trigonal CsY21Ni14Si14Cl14 [P-3, No. 147] | r2SCAN+rVV10 | fraction of the Wulff shape covered by the predominant {hkl} family: 86 % | flatness of the Wulff polyhedron: 11.47 | elongation of the equilibrium morphology: 1 | particle sphericity from the Wulff construction: 0.41
hexagonal PbS [P6_3/mmc, No. 194] | a learned potential, on slabs that it relaxed and DFT didn't | weighted surface energy ⟨γ⟩ from the Wulff construction (slabs optimised with an ML potential, not with DFT): 0.43 J/m² | area fraction of the dominant facet family in the Wulff shape (MLIP-relaxed slabs, no DFT relaxation): 53 % | equilibrium morphology flatness from MLFF-optimised slabs without DFT re-optimisation: 1 | elongation of the Wulff polyhedron based on surface slabs relaxed by a machine-learned force field instead of DFT: 1.08 | Wulff particle sphericity Ψ (surface slabs relaxed by a machine-learning force field, not DFT): 0.96